First-principles data

Calculations on PbPo (Fm-3m) with r²SCAN with spin–orbit coupling (remark: The undoped crystal's own electrons and holes change the coefficient by 10 μV/K or more up to 10¹⁹ per cm³ at 300 K, up to 10²⁰ at 600 K and up to 10²⁰ at 900 K, and the second set's often at heavier doping and lower temperature too. Those values hang on the overlap, and on giving electrons and holes the same relaxation time. r2SCAN can close a real gap. HSE06 gives these bands no gap) yield an undoped Seebeck coefficient α at room temperature (scattering rate ∝ DOS) of 13 μV/K, an undoped Seebeck coefficient α at 600 K (scattering rate ∝ DOS) of -7 μV/K and an undoped Seebeck coefficient α at 900 K (scattering rate ∝ DOS) of -15 μV/K. Calculations on monoclinic titanium oxysulfate (TiO(SO4)) (C2/c, No. 15) with DFT-r2SCAN (remark: has imaginary modes) yield a frequency of the most unstable phonon mode of -38 cm-1, a max. phonon frequency of 1326 cm-1 and an ωLO,max at Γ of 1326 cm-1. With DFT-HSE06, we obtain for electrons in the conduction band of hexagonal Dy-Cu-Sn compound DyCuSn (P6_3/mmc, No. 194) a peak relaxation-time-normalized power factor at room temperature of 0.21 ×10¹⁰ W/(m K² s), a peak relaxation-time-normalized power factor at 600 K of 1.0 ×10¹⁰ W/(m K² s) and a peak relaxation-time-normalized power factor at 900 K of 2.8 ×10¹⁰ W/(m K² s). Calculations on BaPr2CoS5 (I4/mcm) (at 600 K) with DFT-r2SCAN yield a frequency at which the normalised accumulated lattice thermal conductivity reaches 50% of 40 cm-1 and a frequency at which the normalised accumulated lattice thermal conductivity reaches 90% of 138 cm-1. With DFT-r2SCAN, we obtain for tetragonal rubidium tetrafluoroaurate (RbAuF4) (I4/mcm, No. 140) a max. phonon frequency of 632 cm-1, an ωLO,max at Γ of 632 cm-1, an average phonon frequency ⟨ω⟩ of 232 cm-1, a ΘD from the first moment of the phonon DOS of 445 K, a largest gap in the phonon spectrum of 291 cm-1 and an E_ZPE of 43.1 meV per atom. With HSE06 with spin–orbit coupling, we obtain for electrons in the conduction band of monoclinic CuInTeS (Cc, No. 9) a peak relaxation-time-normalized power factor at room temperature of 1.3 ×10¹⁰ W/(m K² s), a peak relaxation-time-normalized power factor at 600 K of 5.0 ×10¹⁰ W/(m K² s) and a peak relaxation-time-normalized power factor at 900 K of 12 ×10¹⁰ W/(m K² s). Calculations on orthorhombic BaCuScTeSe2 (Cmcm, No. 63) with r²SCAN and r²SCAN+rVV10 yield an optical dielectric constant of 8.18, an ε0 − ε∞ of 12.0, a refractive index n of 2.86, an optical anisotropy Δn of 0.445, a reflectance in the transparent region below the gap of 0.232 and an electronic part of the polarisability (αel) of 26.3 Å³ per formula unit. With HSE06 with spin–orbit coupling, we obtain for electrons in GeAs4Se7 (P-3m1) a Seebeck coefficient at 900 K and a carrier concentration of 1e+18 cm⁻³ of -225 μV/K, a Seebeck coefficient at 900 K and a carrier concentration of 1e+19 cm⁻³ of -304 μV/K, a Seebeck coefficient at 900 K and a carrier concentration of 1e+20 cm⁻³ of -183 μV/K and a Seebeck coefficient at 900 K and a carrier concentration of 1e+21 cm⁻³ of -123 μV/K.